Simulation summary

Task: estimate the r²SCAN result for the point defect N_O in rock-salt MgO (charge +4, Cs symmetry, local vibrational mode: the highest of 4).
Answer: proportion of the vibrational mode's kinetic energy localised on the nitrogen of the defect 0.57, fractional contribution to the mode's kinetic energy from the larger contributor of 2 oxygen atoms 1.39 Å from the defect's nitrogen 0.20, KE(O)/KE(mode) for O at 1.39 Å from defect N (lower ratio of 2 such atoms) 0.20 and angle of the mode eigenvector to a ⟨111⟩ axis at the defect's nitrogen atom 20 deg

Q: What does r²SCAN give for the V_W-P_Se complex in 2H-WSe2 [#194] (2H polytype, at the measured lattice, charge -1, Cs symmetry, local vibrational mode: the 2nd highest of 2) (remark: the ground state's spin is unsure)?
A: The proportion of the vibrational mode's kinetic energy localised on the phosphorus of the defect is 0.77, the squared amplitude of the normalised mass-weighted eigenvector on a W atom 2.42 Å from the defect P, larger of 2 such values is 0.09, the lesser of the fractional contributions to the mode kinetic energy from the 2 W neighbours 2.42 Å away from the P of the defect is 0.09, the squared amplitude of the normalized mass-weighted eigenvector on a Se atom 2.33 Å from the defect P is 0.03 and the vibration angle of the defect's P atom with respect to the c-axis is 89 deg.

Q: What does r²SCAN give for the Mg_Al-C_Al complex in α-Al2O3 (charge -1, C1 symmetry, local vibrational mode: the highest of 2, mainly a stretch of O-C)?
A: The proportion of the vibrational mode's kinetic energy localised on the carbon of the defect is 0.70, the mode kinetic energy fraction on O at 1.37 Å from the defect's C is 0.20, the mode kinetic energy fraction on O at 1.41 Å from the defect's C is 0.02, the mode kinetic energy fraction on O at 1.42 Å from the defect's C is 0.02 and the vibration angle of the defect's C atom with respect to the c-axis is 86 deg.

Q: What does r²SCAN give for Mg on In's site next to interstitial H in zinc-blende InP [F-43m] (charge 0, C3v symmetry, local vibrational mode: the 7th highest of 8, in a phonon gap) (remark: the cell may be too small)?
A: The squared amplitude of the normalized mass-weighted eigenvector on a P atom 1.41 Å from the defect H is 0.71, the proportion of the vibrational mode's kinetic energy localised on the magnesium of the defect is 0.15, the fraction of the mode's kinetic energy on a nearby In atom is 0.04 and the proportion of the vibrational mode's kinetic energy localised on the hydrogen of the defect is 0.02.

Task: estimate the r²SCAN result for the Si_N-Mg_Si complex in β-Si3N4 [#176] (charge -1, C1 symmetry, local vibrational mode: the 5th highest of 6, mostly of atoms other than the defect's Mg, in a phonon gap) (remark: the structure may be metastable in r2SCAN).
Answer: mode kinetic energy fraction on N at 2.50 Å from the defect's Mg 0.23, fraction of the mode's kinetic energy on a nearby N atom 0.20, mode kinetic energy fraction on N at 1.94 Å from the defect's Mg 0.11, modal KE fraction (nearby Si, maximum of 3 values) 0.10, squared amplitude of the normalised mass-weighted eigenvector on a nearby Si atom (2nd largest value among 3 such atoms) 0.07 and modal KE fraction (nearby Si, 3rd highest value of 3) 0.03

Task: estimate the r²SCAN result for the Sn_In-N_O complex in bixbyite In2O3 [#206] (charge 0, C1 symmetry, local vibrational mode: the only one).
Answer: proportion of the vibrational mode's kinetic energy localised on the nitrogen of the defect 0.83 and angle of the mode eigenvector to a ⟨110⟩ axis at the defect's nitrogen atom 10 deg

Q: What does r²SCAN give for the Mo_W-C_S complex in 2H-WS2 (2H polytype, at the measured lattice, charge 0, Cs symmetry, local vibrational mode: the 3rd highest of 5, mainly a stretch of Mo-C)?
A: The proportion of the vibrational mode's kinetic energy localised on the carbon of the defect is 0.92, the squared amplitude of the normalized mass-weighted eigenvector on a Mo atom 2.02 Å from the defect C is 0.06 and the vibration angle of the defect's C atom with respect to the c-axis is 57 deg.

Q: What does r²SCAN give for N on O's site next to a vacancy of Zn in wurtzite ZnO [P63mc] (charge -2, Cs symmetry, local vibrational mode: the 3rd highest of 3, in a phonon gap)?
A: The proportion of the vibrational mode's kinetic energy localised on the nitrogen of the defect is 0.35, the squared amplitude of the normalised mass-weighted eigenvector on a Zn atom 1.90 Å from the defect N, larger of 2 such values is 0.09, the lesser of the fractional contributions to the mode kinetic energy from the 2 Zn neighbours 1.90 Å away from the N of the defect is 0.09, the squared amplitude of the normalized mass-weighted eigenvector on a Zn atom 1.91 Å from the defect N is 0.08, the fraction of the mode's kinetic energy on a nearby O atom is 0.07 and the vibration angle of the defect's N atom with respect to the c-axis is 67 deg.

Task: estimate the r²SCAN result for the Si_Ga-Cd_Ga complex in alpha-GaN (charge 0, C1 symmetry, local vibrational mode: the 7th highest of 10 found about its light atoms, mostly of atoms other than the defect's Si, in a phonon gap) (remark: the defect has a further local mode, which wasn't calculated).
Answer: mode kinetic energy fraction on N at 1.73 Å from the defect's Si 0.55, fractional contribution to the mode's kinetic energy from the larger contributor of 2 nitrogen atoms 1.78 Å from the defect's silicon 0.11, KE(N)/KE(mode) for N at 1.78 Å from defect Si (lower ratio of 2 such atoms) 0.10, fraction of the mode's kinetic energy on a nearby N atom 0.05 and mode kinetic energy fraction on N at 1.79 Å from the defect's Si 0.05

Q: What does r²SCAN give for the H_i-V_O complex in antiferrodistortive SrTiO3 (charge +1, Cs but nearly C2v symmetry, local vibrational mode: the 2nd highest of 3, a bend or wag of H across its bonds to Ti and Ti) (remark: the perfect host has unstable modes in r2SCAN; the H fills the vacancy; may lie within the host's longitudinal optical band)?
A: The proportion of the vibrational mode's kinetic energy localised on the hydrogen of the defect is 0.94 and the vibration angle of the defect's H atom with respect to the c-axis is 11 deg.

Q: What does r²SCAN give for the N_Te-Al_Zn complex in sphalerite ZnTe (charge 0, C3v symmetry, local vibrational mode: the 2nd highest of 4 found about its light atoms, 2-fold degenerate) (remark: further local modes may be missing)?
A: The proportion of the vibrational mode's kinetic energy localised on the nitrogen of the defect is 0.93 and the proportion of the vibrational mode's kinetic energy localised on the aluminum of the defect is 0.02.

Task: estimate the r²SCAN result for a defect pair of a vanadium dopant on a Si site and a C-on-Si antisite in 4H-SiC [#186] (4H polytype, charge -1, C1 symmetry, local vibrational mode: the 5th highest of 5 found about its light atoms, mostly of atoms other than the defect's C, in a phonon gap) (remark: the defect has a further local mode, which wasn't calculated).
Answer: E_kin(atom)/E_kin(mode) for one C at 1.70 Å from the defect C 0.30, mode kinetic energy fraction on the larger contributor of 2 nearby C atoms 0.16, E_kin(atom)/E_kin(mode) for one C at 1.69 Å from the defect C 0.11, proportion of the vibrational mode's kinetic energy localised on the carbon of the defect 0.09 and squared amplitude of the normalized mass-weighted eigenvector on a nearby C atom (smaller value of 2 such atoms) 0.08